Computed values

## trigonal Al3As2P (space group P3m1, No. 156), (11-20) slab, thickness t = 7.9 Å
HSEsol results
calculated Eg^dir: 2.114 eV

## orthorhombic SeSn (space group Pnma, No. 62)
WC results
calculated Eg^dir: 0.666 eV
experimental value: smallest direct gap = 1.3 eV (bulk)

## rhombohedral CdS2Zn (space group R3m, No. 160), (11-20) slab, thickness t = 8.0 Å
PW91+U results
calculated Eg^dir: 2.122 eV

## orthorhombic Na2S (space group Pnma, No. 62), (001) slab, thickness t = 4.2 Å
PBEsol results
calculated Eg^dir: 1.659 eV

## wurtzite AlAs, (10-10) slab, thickness t = 10.4 Å
rev-vdW-DF2 results
calculated Eg^dir: 1.772 eV
experimental value: bulk AlAs (zinc blende, F-43m): smallest direct gap = 3.03 eV (300 K)

## rocksalt ClK, (001) slab, thickness t = 9.4 Å
PBE results
calculated Eg^dir: 5.124 eV
experimental value: bulk ClK (Fm-3m): band gap = 8.7 eV (single crystal, direct)

## tetragonal As3K5Sr2 (space group I4/mmm, No. 139)
HSE06@PBE results
calculated Eg^dir: 0.914 eV

## trigonal Hg3S2Te (space group P3m1, No. 156), (11-20) slab, thickness t = 4.4 Å
PBE results
calculated Eg^dir: 1.240 eV